Computed values

formula	theory	remark	result
the (11-23) twin boundary in WC-type WC	PBEsol	not checked against measurements	excess energy of the grain boundary per unit area 4.058 J m⁻²
Σ15 (5-12)[11-2] symmetric tilt grain boundary in bcc W	RPBE	the same calculation in r2SCAN missed its lab check	excess energy of the grain boundary per unit area 2.504 J m⁻²
31° (5̄ 3̄ 4)/(3̄ 2 1) asymmetric grain boundary in θ-CuAl₂	RPBE	not checked against measurements	excess energy of the grain boundary per unit area 0.43 J m⁻²
the Σ75 (7-51)[11-2] symmetric tilt grain boundary in rock-salt TiN	PBEsol	not checked against measurements	excess energy of the grain boundary per unit area 2.451 J m⁻²
Σ7 (321)[-111] symmetric tilt grain boundary in bcc Fe	r2SCAN	this method missed its lab check; r2SCAN probably overstates its magnetism	excess energy of the grain boundary per unit area 1.232 J m⁻²; ΔV/A 0.16 Å
the Σ5 (210)[001] symmetric tilt grain boundary in fcc Rh	r2SCAN	this method missed its lab check	excess energy of the grain boundary per unit area 1.457 J m⁻²; ΔV/A 0.38 Å
(1̄01) twin boundary in monoclinic ZrO₂	HSE06	not checked against measurements	excess energy of the grain boundary per unit area 0.682 J m⁻²
asymmetric 65° grain boundary (5 -2 11)/(-6 -1 9) in D022 Al3Ti	r2SCAN	not checked against measurements	excess energy of the grain boundary per unit area 1.28 J m⁻²
the Σ5 (110)/(7-10)[001] asymmetric tilt grain boundary in bcc Mo	PBEsol	the same calculation in r2SCAN missed its lab check	excess energy of the grain boundary per unit area 2.149 J m⁻²
(1̄01) twin boundary in monoclinic HfO₂	PBEsol	not checked against measurements	excess energy of the grain boundary per unit area 0.704 J m⁻²
Σ9 (552)/(-1-12)[1-10] asymmetric tilt grain boundary in CsCl-type RhAl	PBEsol	not checked against measurements	excess energy of the grain boundary per unit area 1.643 J m⁻²
Σ7 (321)[-111] symmetric tilt grain boundary in CsCl-type RuAl	PBEsol	not checked against measurements	excess energy of the grain boundary per unit area 1.514 J m⁻²
asymmetric (7 1̄ 2)/(5 3̄ 2̄) GB with 51° misorientation in FeB-type TiSi	r2SCAN	not checked against measurements; a lower structure may exist	excess energy of the grain boundary per unit area 1.58 J m⁻²
asymmetric 25.3° tilt grain boundary about [0001], (1 -1 0 0)/(7 -4 -3 0) in hcp Ru	PBEsol	not checked against measurements	excess energy of the grain boundary per unit area 2.21 J m⁻²
asymmetric 27.8° grain boundary (2 -8 7)/(-10 4 1) (Σ13) in fluorite CoSi2	PBEsol	not checked against measurements; a lower structure may exist	excess energy of the grain boundary per unit area 1.29 J m⁻²
the Σ3 (110) twist grain boundary in fcc Ag	RPBE	the same calculation in r2SCAN missed its lab check; a lower structure may exist	excess energy of the grain boundary per unit area 0.352 J m⁻²